* SnPbSb2O4Cl2 in Amm2: LAK hole mass (harmonic mean over directions) 1.417 m_e
* Po2Bi2S, free-standing 2D crystal, two layers, parallel, Po over Bi: HSE06+D3 ionization potential 5.10 eV
* Ni4ZrMg in #216: PET-OMat-S (machine-learned potential) bulk modulus 150 GPa
* WNi4CoFe2 in #123, 1 + 1 superlattice: PET-OMat-S (machine-learned potential) elastic constant C44 132.3 GPa, Poisson's ratio (Hill average) 0.284, longitudinal speed of sound in a polycrystal 5.441 km/s, transverse speed of sound in a polycrystal 2.987 km/s, elastic Debye temperature 439.3 K